First-principles data

## orthorhombic Zn2AlO2N (No. 36)
an optimally tuned hybrid with spin-orbit coupling results
calculated band gap: 4.07 eV

## orthorhombic C4H4O3N2 (No. 19)
HSE06 hybrid DFT results
calculated band gap: 4.24 eV

## fcc Cd
r2SCAN meta-GGA results
calculated band gap: 0.00 eV
measured: Cd (phase not stated): band gap = 0 eV (metallic, no gap)

## ilmenite-type CuVO3 (No. 148)
HSE06 hybrid DFT results
calculated band gap: 1.45 eV

## orthorhombic CdGaSbS (No. 29)
G0W0 with spin-orbit coupling results
calculated band gap: 1.34 eV

## cubic Er2MgS4 (No. 227)
HSE06 hybrid DFT results
remark: 4f levels left out
calculated band gap: 2.79 eV
measured: Er2MgS4 (monoclinic): band gap = 2.38 eV (single crystal)

## C15 LuFe2 (No. 227)
r2SCAN meta-GGA results
calculated band gap: 0.00 eV

## monoclinic MgZn2Se3 (No. 9)
G0W0 with spin-orbit coupling results
calculated band gap: 3.21 eV

## monoclinic Ag2TiO3 (No. 15)
DD-r2SCANH with spin-orbit coupling results
calculated band gap: 2.89 eV

## triclinic Sr7AgTi6Ir2O24 (No. 1)
HSE06 hybrid DFT results
calculated band gap: 0.81 eV

## BiScSe3 (Pnma)
r2SCANh results
calculated band gap: 1.85 eV

## monoclinic Ba2B2O5 (No. 14)
HSE06 hybrid DFT results
calculated band gap: 5.74 eV

## orthorhombic Cd3SeS2 (No. 43)
r2SCAN meta-GGA results
calculated band gap: 1.34 eV

## chalcopyrite GaAlAs2 (I-42d)
HSE06 hybrid DFT results
calculated band gap: 2.08 eV

## triclinic Ca3Fe3N5 (No. 2)
r2SCAN meta-GGA results
calculated band gap: 0.82 eV

## rhombohedral perovskite BiAlO3
HSE06 hybrid DFT results
calculated band gap: 4.11 eV

## Lu2TiO5 (Ama2)
HSE06 hybrid DFT results
calculated band gap: 5.01 eV

## monoclinic RhSnS (No. 14)
G0W0 with spin-orbit coupling results
calculated band gap: 0.56 eV

## rhombohedral Bi6WO12 (No. 148)
G0W0 with spin-orbit coupling results
calculated band gap: 3.08 eV

## rhombohedral PbZnIn2O6 (No. 146)
an optimally tuned hybrid with spin-orbit coupling results
calculated band gap: 2.06 eV

## K4Bi2O5 (P-1)
r2SCAN+rVV10 results
calculated band gap: 2.94 eV

## triclinic CaZn15Si8O32 (No. 1)
r2SCANh results
calculated band gap: 4.42 eV

## Ba3La4O9 (R3), start: r²SCAN
GW (G₀W₀@r2SCAN) results
calculated band gap: 4.90 eV

## Rb2HgO2 (I4/mmm)
HSE06 hybrid DFT results
calculated band gap: 3.47 eV